Calculated properties

Compound; System; Functional; Remark; Energy of the final state relative to the neutral site alone and H2 in the gas [eV]
O vacancy near the monoclinic-HfO2(001)/amorphous-SiO2 interface; 2.2 Å into the amorphous SiO2 from interface 1, total charge 0, reaction: Si-Si + H2 → Si-H + H-Si; r2SCAN+rVV10; "one path at one site in one model; an end point may not be fully relaxed; may include a change elsewhere in the stack; the path dips below its end; not checked against measurements"; -0.68